DFT results

ωB97X-D3(BJ) predicts that the gas-phase ligand exchange TiI4 + Al(CH3)2Cl → TiClI3 + Al(CH3)2I has a Ti-Cl distance (new bond, first product) of 2.15 Å, a Mayer bond order of the new Ti-Cl bond in the first product of 1.23, a Hirshfeld partial charge on the Ti atom of the first product of 0.23 e, an Al-I bond length in the second product (bond formed by the reaction) of 2.47 Å, an Al–I Mayer bond order in the second product (new bond) of 1.13 and a Hirshfeld (stockholder) charge on the second product's Al atom of 0.53 e. ωB97X-D3(BJ) gives gaseous TiCl2(NMe2)⁻ (triplet, anion of: dichloro(dimethylamido)titanium) a Ti–Cl distance (center to ligand) of 2.372 Å, a Ti-N internuclear distance of 1.976 Å, an angle subtended at Ti by two Cl atoms of 118 degrees and a Cl-Ti-N bond angle of 121 degrees.